{"formula": "ZrSSe", "sg": "#156", "xc": "rev-vdW-DF2", "elastic tensor component C33 [GPa]": 39.98, "elastic tensor component C44 [GPa]": 11.22}
{"formula": "rutile TiO2", "sg": "P42/mnm", "case": "+0.75% biaxial strain in the (001) plane", "xc": "DFT (PBEsol)", "calculated electronic band gap [eV]": 1.87, "observed": "unstrained TiO2 (rutile, P42/mnm): band gap 3.02 eV (direct)"}
{"formula": "Mg3Al2N4", "sg": "#15", "xc": "DFT-LDA", "average electron effective mass [m₀]": 0.27}
{"formula": "HfTiO4", "sg": "#4", "case": "+1% uniaxial strain along [100]", "xc": "DFT (PBE)", "volume [A^3/atom]": 10.9}
{"formula": "face-centered cubic Pd", "xc": "r2SCAN meta-GGA", "bulk modulus B [GPa]": 189, "observed": "bulk modulus 180.8 GPa (298 K, isothermal)"}
{"formula": "Ti5C2N3", "sg": "#166", "case": "-1% biaxial strain in the (0001) plane", "xc": "DFT (PBEsol)", "calculated electronic band gap [eV]": 0.00}
{"formula": "Au2ScGaS4", "sg": "P-3m1", "xc": "SevenNet-0 (machine-learned potential)", "remark": "without LO-TO splitting", "highest-frequency Γ mode without LO–TO splitting [cm^-1]": 358}
{"formula": "BaSrHf2O6", "sg": "P4/mmm", "case": "+6.75% shear strain between [001] and [110]", "xc": "r2SCAN meta-GGA", "nearest-neighbor distance averaged over all atoms [Å]": 2.219, "shortest O–neighbor distance in the first coordination shell [Å]": 2.042, "longest center-to-vertex distance in the O coordination polyhedron [Å]": 2.095}
{"formula": "YScInN3", "sg": "#156", "xc": "revPBE", "calculated electronic band gap [eV]": 1.24}
{"formula": "WMo2", "sg": "#164", "case": "-0.5% biaxial strain in the (0001) plane", "xc": "DFT-LDA", "electronic DOS in a window of about ±0.2 eV centered on the Fermi energy [states/eV per atom]": 0.568, "mean Fermi speed [10⁵ m/s]": 7.679, "E_strain [meV per atom]": 1.059, "mean in-plane stress σ∥ (positive = tensile) [GPa]": -2.300}
{"formula": "La2LuAlO6", "sg": "C2/m", "xc": "DFT-LDA", "hole effective mass (harmonic mean over directions) [m₀]": 1.329}
{"formula": "CeRhIn5", "sg": "#123", "case": "-3.6% biaxial strain in the (001) plane", "xc": "DFT (PBE)", "ε⊥ (normal to the (001) plane) [%]": 3.008}
{"formula": "CaCuOSe", "sg": "Pmmm", "xc": "SevenNet-l3i5 (machine-learned potential)", "volume [A^3/atom]": 18.7}
{"formula": "InBAlN3", "sg": "P21", "case": "-3.6% uniaxial strain along [010]", "xc": "DFT (PBEsol)", "lattice parameter along the a axis [Å]": 5.370, "b lattice parameter [Å]": 4.663, "cell length c [Å]": 5.369, "volumetric mass density [g/cc]": 5.542, "nearest-neighbor distance averaged over all atoms [Å]": 1.728, "shortest B–neighbor distance in the first coordination shell [Å]": 1.575}
{"formula": "Fe3Co3Ni2", "sg": "#47", "case": "at 6 GPa", "xc": "DFT (PBEsol)", "volume [A^3/atom]": 10.4}
{"formula": "ZnMn2Te4", "sg": "Fd-3m", "case": "+0.75% biaxial strain in the (111) plane", "xc": "CHGNet 0.3.0 (machine-learned potential)", "E_strain [meV per atom]": 0.268, "mean in-plane stress σ∥ (positive = tensile) [GPa]": 0.201}